Calculated properties

crystal  space group  system  method  density of states N(E) averaged over approximately EF ± 0.2 eV [states/eV per atom]
SSeTi  P-6m2  constrained to the MoSSe lattice  LDA  0.442